Computed values

With DFT (r2SCAN), we obtain for an H atom (neighbours Zn at 1.59 Å (which has 3 O), Zn at 1.71 Å (3 O); nearest O at 2.67 and 2.88 Å) at interstitial H (charge -1; as H on metal; nearest metals Zn at 1.6 Å, Zn at 1.7 Å, In at 3.3 Å, Zn at 3.4 Å and Zn at 3.4 Å) in low-density a-InGaZnO$_4$ (ρ = 5.24 g/cm³) (remark: such values missed their lab check, which had only other elements; a learned potential made the glass; usually not the lowest form at this charge) an electric quadrupole coupling constant C_Q of the ²H nucleus of 0.079 MHz and a η (EFG) of 0.31.